Computed values

Crystal  System  Functional  Remark  Result
a-Al2O3 with a surface OH coverage of 7.2 per nm²  reaction [C8H17S]* + MoCl5 → Cl* + [C8H17S]MoCl4 at a full inhibitor layer of 1-octanethiol (bound by OctSH + OH* → C8H17S* + H2O; 4.5 per nm²), less one molecule per cell,, surface cell area 1.11 nm²  r²SCAN+rVV10  not checked against measurements; one patch of a glass that a learned potential made; the slab has a lower form  ΔE_r for non-interacting reactants going to non-interacting products -0.29 eV
Si(111) capped by a monolayer of H, one on each topmost Si  etch step (*Si)SiHF2 → *SiH + SiF2(g) (SiF2 leaving), 1.15 nm² supercell  ωB97M-V//r²SCAN+rVV10  r2SCAN+rVV10 missed its lab check on desorption  energy change of reaction through to fully separated products 1.49 eV; reaction energy of the product desorption step 0.14 eV
amorphous SiCN:H dielectric whose H atomic fraction is 39% (represented by Si36N22C28H54)  reaction Si-C + HCl → Si-Cl + H-C of one molecule with one Si-C bond, at a representative 1.91 Å Si–C bond, with the attacked Si coordinated by 1 N and 3 C, and the leaving C by 4 Si at 99°, 102° and 108° to that bond  PBE0-D3(BJ) on r²SCAN+rVV10 geometries  the same calculation in r2SCAN+rVV10 missed its lab check on reaction energies; the glass is a bond-switching model; the molecule splits at another bond first  net reaction energy E_rxn (reference: molecule in vacuum and empty glass matrix, negative values favorable) 0.27 eV
elementary step AlI2* + CoCl2* → AlClI2* + CoCl* on Al/Co-terminated CoAl(110)  -  RPBE//rev-vdW-DF2  this method puts whole depositions too far uphill; a bond is so stretched that an adsorbate may be little more than its pieces; an adsorbate has partly split; the program warned about an electronic state  energy of reaction with all species adsorbed separately -0.92 eV